Formula & Symmetry & System & Method & Density of states within about 0.4 eV of the Fermi level [states/eV per atom] \\
\hline
LaRhGa$_5$ & P4/mmm & Zn substitutional on Ga (ZnGa) (12-fold site), 1-in-20 replacement & r²SCAN & 0.313 \\